tetragonal RuAl5 in P4/mmm by r2SCAN meta-GGA (remark: doubtful) → density of states within about 0.2 eV of the Fermi energy 0.276 states/eV per atom
CaCe2O4 in Fd-3m by r2SCAN meta-GGA → formation energy -3.47 eV atom⁻¹
orthorhombic BaCa3Se4 in Cmmm by DD-RSH-CAM → calculated band gap E_g 3.36 eV
trigonal U2SbN2 in P-3m1 by GGA-PBEsol → density of states within about 0.2 eV of the Fermi energy 1.727 states/eV per atom, degree of spin polarisation around E_F 74.51 %, Voigt–Reuss–Hill shear modulus 72.23 GPa, isotropic Young's modulus in the Voigt–Reuss–Hill (VRH) scheme 184.7 GPa, C11 236.7 GPa, C12 118.2 GPa